First-principles data

HSE gives ZrPtGe [P6$_{3}$mc, hexagonal] a calculated energy band gap of 0.0 eV.

HISS gives AgCu$_{2}$Al$_{2}$ [P4/mbm, tetragonal] a calculated energy band gap of 0.0 eV.

HSE gives BaZnGa [P6$_{3}$/mmc, hexagonal] a calculated energy band gap of 0.0 eV.

HSE predicts that the (110) facet of Ti$_{4}$IrAu [P4/mmm, tetragonal] (4.3 Å thick layer) has a calculated energy band gap of 0.0 eV.